Computed values

α-cristobalite SiO₂(101) slab bearing 4.9 single silanols (≡Si-OH) per square nanometer of surface, band of the scissor of CH2 bonded to two C (one mode per cell) at the reacting site after the step O-H* + Ru(EtCp)(dmpd) → O-Ru(EtCp)* + Hdmpd (dmpd = 2,4-dimethylpentadienyl), cell covering 1.6 square nanometres by r²SCAN+rVV10 (remark: such values missed their lab check in r2SCAN+rVV10; the product may have lower forms) -> harmonic normal-mode frequency 1458 cm-1
hydroxylated (-111)-oriented monoclinic HfO₂ surface with 2.3 × 10¹⁴ terminal and 2.3 × 10¹⁴ bridging OH per cm², band of the symmetric C-H stretch of CH2 bonded to C and S (one mode per cell) at the reacting site after the step OH* + EtSH → SEt* + H2O, cell covering 1.3 square nanometres by rev-vdW-DF2 (remark: such values missed their lab check in r2SCAN+rVV10; the product may have lower forms) -> harmonic normal-mode frequency 2957 cm-1
HfZrO₄ [Pc], Sc-H pair (Sc_Hf–Hᵢ), polar orthorhombic phase, Hf and Zr in alternate (001) planes, charge +1, C1 symmetry, local vibrational mode: the 2nd highest of 3, a bend or wag of H across its bond to O by HSE06 at r²SCAN's lattice -> mode frequency (harmonic) 999 cm-1
clean Si(111)-2×2 with adatoms, band of the antisymmetric C-H stretch of CH3 bonded to Si (2 modes per cell) at the reacting site after the step SiH3CH3(g) → SiH2CH3* + H* (at an adatom and the nearest rest atom (bare Si and bare Si)), 1.5 nm² cell by rev-vdW-DF2 (remark: the product may have lower forms) -> harmonic vibrational frequency (intensity-weighted average) 3011 cm-1
surface-hydroxylated α-Al₂O₃(0001) with bridge-bonded OH at an areal density of 15.3 nm⁻², band of the O-H stretch of hydrogen-bonded OH bonded to two Al and Hf (the higher in wavenumber of 2 such; one mode per cell) at the reacting site after the step O-HfCl3* + H2O → O-HfCl2(OH)* + HCl (earlier: HfCl4 binds at O-H and loses Cl as HCl), cell covering 1.4 square nanometres by DFT (PBEsol) (remark: such values missed their lab check in r2SCAN+rVV10; the product may have lower forms) -> harmonic normal-mode frequency 3231 cm-1
β-Si3N4(10-10) with 4.5 NH2 and 4.5 NH per nm², band of the scissor of NH2 bonded to Si (6 modes per cell), 1.3 nm² cell by r²SCAN+rVV10 (remark: such values missed their lab check in r2SCAN+rVV10) -> harmonic vibrational frequency (intensity-weighted average) 1581 cm-1, harmonic frequency of the deuterated isotopologue (D replacing H) 1179 cm-1
4H-SiC [P6₃mc], H-N pair (Hᵢ–Nᵢ), 4H polytype, charge +1, Cs symmetry, local vibrational mode: the 2nd highest of 5, a bend or wag of H across its bond to C by RPBE at r²SCAN's lattice -> mode frequency (harmonic) 1479 cm-1
InGaZnO₄ [P2/m], Al-vacancy pair (AlGa–VO), Ga and Zn ordered in rows, charge +2, C1 symmetry, local vibrational mode: the 3rd highest of 4, mostly of atoms other than the defect's Al by RPBE at r²SCAN's lattice (remark: its lab check passed, but had no case like this; the structure may be metastable in r2SCAN; may lie within the host's longitudinal optical band) -> mode frequency (harmonic) 725 cm-1